Simulation summary

r2SCAN meta-GGA gives Cd2HgZnSe3S (Pmm2) (+1.2% biaxial strain in the (001) plane) a total energy per atom referenced to zero strain of 1.146 meV per atom and an average in-plane stress (σxx + σyy)/2 (tensile > 0) of 0.573 GPa. r2SCAN meta-GGA predicts that alpha-germanium monotelluride (R3m, No. 160) (+0.5% (0001) biaxial strain) has a total energy per atom referenced to zero strain of 0.395 meV per atom and an average in-plane stress (σxx + σyy)/2 (tensile > 0) of 0.449 GPa. SevenNet-0 (machine-learned potential) gives Ca4AuCu (I422) (-2% biaxial strain in the (001) plane) a total energy per atom referenced to zero strain of 4.634 meV per atom and an average in-plane stress (σxx + σyy)/2 (tensile > 0) of -1.294 GPa. r2SCAN meta-GGA gives monoclinic ordered CdS0.25Se0.75 (Pm, No. 6) (+1.6% (001) biaxial strain) a total energy per atom referenced to zero strain of 3.191 meV per atom and an average in-plane stress (σxx + σyy)/2 (tensile > 0) of 1.143 GPa. GFN1-xTB (tight binding) predicts that tetragonal ordered GaP0.25As0.5Sb0.25 (I-4, No. 82) (-3% axial strain along [110] at fixed cross-section) has a total energy per atom referenced to zero strain of 7.765 meV per atom and a uniaxial stress (tension positive) of -3.479 GPa. PET-OMat-S (machine-learned potential) predicts that tetragonal Rb2HfIBr5 (I4mm, No. 107) (+1.5% [110]/[001] shear strain) (remark: doubtful: this method may have relaxed the cell to another structure than the given one) has a total energy per atom referenced to zero strain of -2.184 meV per atom and a tangential stress of 0.028 GPa. r2SCAN+D4 predicts that hexagonal BaCdOSe (P6_3mc, No. 186) (-0.75% (0001) biaxial strain) has a total energy per atom referenced to zero strain of 0.849 meV per atom and an average in-plane stress (σxx + σyy)/2 (tensile > 0) of -0.722 GPa. PET-MAD-S 1.6 (machine-learned potential) gives monoclinic Ga2Al4N3As3 (Cm, No. 8) (+1.6% axial strain along [100] at fixed cross-section) (remark: doubtful: this method may have relaxed the cell to another structure than the given one) a total energy per atom referenced to zero strain of -0.305 meV per atom and a uniaxial stress (tension positive) of -1.937 GPa. r2SCAN meta-GGA gives tetragonal digallium pentatelluride (I4/m, No. 87) (+0.75% strain applied along the [100] axis) a total energy per atom referenced to zero strain of 0.201 meV per atom and a uniaxial stress (tension positive) of 0.271 GPa. DFT (PBEsol) predicts that orthorhombic BaCu2GeSe4 (I222, No. 23) ((001) biaxial strain, ε∥ = +1.5%, ε⊥ = 0) has a total energy per atom referenced to zero strain of 3.033 meV per atom and an average in-plane stress (σxx + σyy)/2 (tensile > 0) of 1.263 GPa. GFN1-xTB (tight binding) gives trigonal ordered Sn0.25Si0.25Ge0.5 (P3m1, No. 156) (+1% (0001) biaxial strain) a total energy per atom referenced to zero strain of 1.849 meV per atom and an average in-plane stress (σxx + σyy)/2 (tensile > 0) of 1.180 GPa. PET-MAD-S 1.6 (machine-learned potential) gives rhombohedral LiAuH2 (R-3m, No. 166) (+3% strain applied along the [0001] axis) a total energy per atom referenced to zero strain of 2.478 meV per atom and a uniaxial stress (tension positive) of 2.448 GPa. PET-MAD-S 1.6 (machine-learned potential) predicts that CdZn3S4 (Amm2) (-1.6% biaxial strain in the (001) plane) has a total energy per atom referenced to zero strain of 2.615 meV per atom and an average in-plane stress (σxx + σyy)/2 (tensile > 0) of -1.264 GPa. AM05 gives zinc-blende boron phosphide (F-43m, No. 216) (-2.4% strain applied along the [001] axis) a total energy per atom referenced to zero strain of 6.564 meV per atom and a uniaxial stress (tension positive) of -7.501 GPa. r2SCAN meta-GGA predicts that tetragonal ordered Sc0.5In0.5N (P-4m2, No. 115) (-1.5% strain applied along the [001] axis) has a total energy per atom referenced to zero strain of 0.753 meV per atom and a uniaxial stress (tension positive) of -1.019 GPa. r2SCAN meta-GGA gives rhombohedral ordered AlAs0.2Sb0.8 (R3m, No. 160) (+1% strain applied along the [1-100] axis) a total energy per atom referenced to zero strain of 0.779 meV per atom and a uniaxial stress (tension positive) of 0.888 GPa. WC gives orthorhombic Ca3SnF2 (Cmcm, No. 63) (+0.8% (001) biaxial strain) a total energy per atom referenced to zero strain of 0.694 meV per atom and an average in-plane stress (σxx + σyy)/2 (tensile > 0) of 0.600 GPa. SevenNet-0 (machine-learned potential) predicts that rhombohedral ordered In0.25Ga0.75N (R3m, No. 160) (+2.25% [1-100]/[11-20] shear strain) has a total energy per atom referenced to zero strain of 1.625 meV per atom and a tangential stress of 1.811 GPa. PET-OMat-S (machine-learned potential) gives Rb2K2SeS (Pmn21) (+1% biaxial strain in the (010) plane) a total energy per atom referenced to zero strain of 0.778 meV per atom and an average in-plane stress (σxx + σyy)/2 (tensile > 0) of 0.337 GPa. DFT (PBEsol) gives tetragonal Cs4TlBr5 (I4, No. 79) ((001) biaxial strain, ε∥ = +1%, ε⊥ = 0) a total energy per atom referenced to zero strain of 0.943 meV per atom and an average in-plane stress (σxx + σyy)/2 (tensile > 0) of 0.330 GPa. PET-MAD-S 1.6 (machine-learned potential) predicts that orthorhombic ordered Cd0.5Hg0.5S0.5Te0.5 (Pmm2, No. 25) (+0.8% (001) biaxial strain) has a total energy per atom referenced to zero strain of 0.479 meV per atom and an average in-plane stress (σxx + σyy)/2 (tensile > 0) of 0.309 GPa. MACE-MPA-0 (machine-learned potential) predicts that orthorhombic Mg3RhGa2 (Immm, No. 71) (+2% axial strain along [100] at fixed cross-section) (remark: doubtful: it relaxed to a cell whose proportions differ from the given one's by over 8%) has a total energy per atom referenced to zero strain of 2.109 meV per atom and a uniaxial stress (tension positive) of 1.769 GPa. PBEsol+U predicts that O3-LCO (+3.6% axial strain along [1-100] at fixed cross-section) has a total energy per atom referenced to zero strain of 10.90 meV per atom and a uniaxial stress (tension positive) of 12.78 GPa. BLYP predicts that orthorhombic calcium magnesium oxide (Pmmn, No. 59) (+2.4% (001) biaxial strain) has a total energy per atom referenced to zero strain of 10.59 meV per atom and an average in-plane stress (σxx + σyy)/2 (tensile > 0) of 5.860 GPa. r2SCAN meta-GGA predicts that tetragonal In2SnS (I-42d, No. 122) (+1.5% strain applied along the [110] axis) has a total energy per atom referenced to zero strain of 1.140 meV per atom and a uniaxial stress (tension positive) of 0.780 GPa. DFT (PBEsol) predicts that zinc-blende Si0.5Ge0.5 (+0.75% strain applied along the [110] axis) has a total energy per atom referenced to zero strain of 0.501 meV per atom and a uniaxial stress (tension positive) of 1.069 GPa. r2SCAN meta-GGA gives tetragonal magnesium indium selenide (I-42m, No. 121) (+1.6% (110) biaxial strain) a total energy per atom referenced to zero strain of 3.177 meV per atom and an average in-plane stress (σxx + σyy)/2 (tensile > 0) of 1.083 GPa. PET-OMat-S (machine-learned potential) gives hexagonal Y2CN2O2 (P6_3/mmc, No. 194) (+2.25% axial strain along [0001] at fixed cross-section) a total energy per atom referenced to zero strain of 4.909 meV per atom and a uniaxial stress (tension positive) of 4.868 GPa. DFT (PBEsol) predicts that tetragonal AcZn2VN4 (I-42m, No. 121) (+1% strain applied along the [001] axis) has a total energy per atom referenced to zero strain of 0.319 meV per atom and a uniaxial stress (tension positive) of 0.774 GPa. DFT (PBEsol) gives rhombohedral Pb3SnSe3Te (R3m, No. 160) (-2% (0001) biaxial strain) a total energy per atom referenced to zero strain of 5.061 meV per atom and an average in-plane stress (σxx + σyy)/2 (tensile > 0) of -1.385 GPa. r2SCAN meta-GGA gives trigonal CdHg5S4Te2 (P3m1, No. 156) (+2% strain applied along the [11-20] axis) a total energy per atom referenced to zero strain of 1.254 meV per atom and a uniaxial stress (tension positive) of 0.741 GPa. r2SCAN meta-GGA predicts that reidite (zirconium orthosilicate) (I4_1/a, No. 88) (+0.8% (001) biaxial strain) has a total energy per atom referenced to zero strain of 1.942 meV per atom and an average in-plane stress (σxx + σyy)/2 (tensile > 0) of 3.906 GPa.